DFT results

r2SCAN+rVV10 run on ZrO₂(1̄11) (monoclinic, hydroxylated, bridging OH at 4.5 nm⁻²), surface O atom (bonded to 3 Zr, and to Zr of the adsorbate; 1.0 Å below the adsorbate-free surface's top heavy atom) beside the adsorbed product of the step O-Zr(NMe2)3* → O-Zr(NMe2)(NMeCH2)* + HNMe2 (earlier: Zr(NMe2)4 binds at O-H and loses NMe2 as HNMe2), coverage 0.75 per nm² (remark: the product may have lower forms) finished: shortest O–Zr bond length = 2.22 Å, max. O-Zr bond distance = 2.38 Å, length of the O-Zr bond to the adsorbed species = 2.05 Å